{"formula": "TaN", "sg": "P-6m2", "case": "WC-type structure, under a constant hydrostatic pressure of 4 GPa, in tension along [0001], other stresses relaxed, stress and strain counted from the hydrostatic state", "xc": "DFT-r2SCAN", "bond distance r_Ta–N (bond with the largest elongation, ε_tensile = 0%) [angstrom]": 2.218, "bond distance r_Ta–N (bond with the largest elongation, ε_tensile = 1%) [angstrom]": 2.225, "bond distance r_Ta–N (bond with the largest elongation, ε_tensile = 2.5%) [angstrom]": 2.236, "bond distance r_Ta–N (bond with the largest elongation, ε_tensile = 5%) [angstrom]": 2.255, "bond distance r_Ta–N (bond with the largest elongation, ε_tensile = 7.5%) [angstrom]": 2.276, "bond distance r_Ta–N (bond with the largest elongation, ε_tensile = 10%) [angstrom]": 2.297}